DFT results

rev-vdW-DF2 predicts that Al(CH3)/θ-CuAl2(101) (Al/Cu-terminated) (in-plane cell area 1.41 nm²) (remark: not checked against measurements) has a mean formation energy per adsorbate at 0.7 per nm², against Al(s), CH4(g) and H2(g) of 0.21 eV, a mean formation energy per adsorbate at 4.3 per nm², against Al(s), CH4(g) and H2(g) of 0.13 eV, a mean formation energy per adsorbate at 5.7 per nm², against Al(s), CH4(g) and H2(g) of 0.11 eV, a mean formation energy per adsorbate at 7.1 per nm², against Al(s), CH4(g) and H2(g) of 0.11 eV, a mean formation energy per adsorbate at 8.5 per nm², against Al(s), CH4(g) and H2(g) of 0.19 eV and a mean formation energy per adsorbate at 9.9 per nm², against Al(s), CH4(g) and H2(g) of 0.32 eV.
rev-vdW-DF2 predicts that an adlayer of Me-amd on Al/Cu-terminated η2-CuAl(001) (axes b < c < a) (1.48 nm² cell, Me-amd: N,N'-dimethylacetamidinate) (remark: not checked against measurements; the surface itself rearranges; at best metastable in rev-vdW-DF2; a forced packing, past saturation; may be far too high, as forms that rebuild the surface were set aside) has a ΔEf per adsorbate at θ = 4.7 nm⁻² (ref. CH4(g), NH3(g), H2(g)) of 3.99 eV.
rev-vdW-DF2 gives NH-covered Ir(100) (in-plane cell area 1.19 nm²) (remark: the surface itself rearranges; at best metastable in rev-vdW-DF2; a forced packing, past saturation) a mean formation energy per adsorbate at 14.3 per nm², against NH3(g) and H2(g) of 0.61 eV.
optB88-vdW//rev-vdW-DF2 predicts that a layer of adsorbed 2,4-pentanedionate on the Al-terminated (10-11) facet of Ni2Al3 (1.93 nm² cell, acac: acetylacetonate) (remark: not checked against measurements) has a ΔEf per adsorbate at θ = 0.5 nm⁻² (ref. CH4(g), H2O(g), H2(g)) of 1.79 eV, a ΔEf per adsorbate at θ = 1.0 nm⁻² (ref. CH4(g), H2O(g), H2(g)) of 1.74 eV, a ΔEf per adsorbate at θ = 1.6 nm⁻² (ref. CH4(g), H2O(g), H2(g)) of 1.74 eV, a ΔEf per adsorbate at θ = 2.1 nm⁻² (ref. CH4(g), H2O(g), H2(g)) of 1.71 eV, a ΔEf per adsorbate at θ = 2.6 nm⁻² (ref. CH4(g), H2O(g), H2(g)) of 1.93 eV and a ΔEf per adsorbate at θ = 3.1 nm⁻² (ref. CH4(g), H2O(g), H2(g)) of 2.09 eV.